Computed values

We ran PBE0@PBE on the (110) surface of BN [F-43m] (10.2 Å film) and found that its theoretical band gap is 4.66 eV. Experiment gives bulk BN (zincblende, F-43m) a band gap of 6.2 eV (298 K).